Computed values

ScTi3C4 (Cmmm) was studied in GFN1-xTB (tight binding), where its volume equals 10 Å³/atom. Within HSE06, Zn2Hg2Se3Te (Pm) (at 6 GPa) is found to have a calculated band gap of 0.8 eV. Within revPBE, ScPb2NbO6 (P4/mmm) (remark: doubtful: it includes the strain energy of another functional's geometry) is found to have an energy of formation of -2.3 eV/atom. Within PET-OMat-S (machine-learned potential), CdGe4S5 (I4/mmm) is found to have an energy of formation of -0.3 eV/atom. Within PBEsol, MnFe2 (Fmmm) (+4.5% shear strain between [001] and [100]) is found to have a net moment of 1.7 μB/atom. Within PBEsol, In2Ga2As3Sb (R3m) is found to have an energy of formation of -0.2 eV/atom. Within PBE, L10 FePt is found to have a Drude plasma energy (along c) of 5.992 eV, a resistivity times mean free path, ρλ (mean over directions) of 7.780 10⁻¹⁶ Ω m², a resistivity times mean free path, ρλ (in the basal plane) of 6.899 10⁻¹⁶ Ω m² and a resistivity times mean free path, ρλ (along c) of 10.45 10⁻¹⁶ Ω m². Within Tersoff (force field), wurtzite GaAs (P63mc) (-2% biaxial strain in the (10-10) plane) is found to have an energy relative to the unstrained cell of 7.995 meV/atom and a mean in-plane stress, positive in tension of -2.876 GPa. Within PET-OMat-S (machine-learned potential), HfZrSi2O8 (I-4m2) (uniaxially strained by -2.4% along [100]) is found to have an energy relative to the unstrained cell of 7.203 meV/atom and a uniaxial stress, positive in tension of -8.924 GPa. SnSi4C5 (P3m1) ((0001)-plane biaxial strain: -3.6%) was studied in r2SCAN, where its energy relative to the unstrained cell equals 53.35 meV/atom and its mean in-plane stress, positive in tension equals -22.02 GPa. Mg3Cu3As4 (P-43m) ((001)-plane biaxial strain: +3%) was studied in PBE, where its density of states within about 0.2 eV of the Fermi level equals 0.513 states/eV per atom, its energy relative to the unstrained cell equals 8.078 meV/atom and its mean in-plane stress, positive in tension equals 2.199 GPa. Within HSE06@PBE, Na2GeO3 (Cmc21) is found to have a calculated band gap of 4.8 eV. Within rSCAN, B2 RhAl (under 6 GPa) is found to have a volume of 13 Å³/atom. Within PBEsol, SiGe3 (P-6m2) is found to have a lattice constant a of 3.966 Å, a lattice constant c of 13.02 Å, a density of 4.608 g/cm³, a mean distance to the nearest neighbour of 2.418 Å, a shortest distance from Ge to its first shell of neighbours of 2.422 Å and a longest distance from Ge to its first shell of neighbours of 2.472 Å. Sc2OSeTe (R3m) was studied in PBEsol, where its lattice constant a equals 3.652 Å, its lattice constant c equals 24.73 Å, its density equals 5.448 g/cm³ and its mean distance to the nearest neighbour equals 2.468 Å. Al2AsSb (P3m1) was studied in PBEsol, where its hole mass (harmonic mean over directions) equals 0.229 m_e, its shear modulus (Hill average) equals 33.11 GPa, its Young's modulus (Hill average) equals 84.10 GPa, its elastic constant C11 equals 110.2 GPa and its elastic constant C12 equals 38.07 GPa. Within rev-vdW-DF2, HgTe (P3221) (at 0.5 GPa) is found to have a lowest optical phonon at the zone centre (negative if imaginary) of 22.78 cm⁻¹. Within PET-MAD-S 1.6+D3(BJ) (machine-learned potential), PbGeSi4N8 (F-43m) (remark: without LO-TO splitting) is found to have a top optical phonon of 1019 cm-1. Within PBE, FeCrO3 (R32) is found to have a net moment of 0.0 μB/atom. Within PBEsol, FeCo2 (C2/m) (-1.5% biaxial strain in the (001) plane) is found to have a density of states within about 0.2 eV of the Fermi level of 1.020 states/eV per atom, a spin polarisation near the Fermi level of -48.12 %, a largest spin moment on one atom of 2.405 μB, an energy relative to the unstrained cell of 5.022 meV/atom and a mean in-plane stress, positive in tension of -4.885 GPa. Within PBEsol, SrAl2HfO6 (I-42m) (lattice fixed to that of BaAl2HfO6) is found to have a calculated smallest direct gap of 3.212 eV. Fe3NiB4 (Pmn2_1) was studied in SevenNet-0 (machine-learned potential), where its bulk modulus equals 246 GPa. HfSn3S8 (R-3m) ((0001)-plane biaxial strain: +1.5%) was studied in PET-OMAD-S (machine-learned potential), where its energy relative to the unstrained cell equals 3.123 meV/atom and its mean in-plane stress, positive in tension equals 1.370 GPa. zinc-blende AlP (F-43m) was studied in GFN1-xTB (tight binding), where its Vickers hardness (empirical estimate) equals 5.714 GPa, its longitudinal speed of sound in a polycrystal equals 7.361 km/s, its transverse speed of sound in a polycrystal equals 4.114 km/s and its elastic Debye temperature equals 490.2 K. As measured, it has a microindentation hardness of 5.5 GPa and a Debye temperature of 687 K (300 K).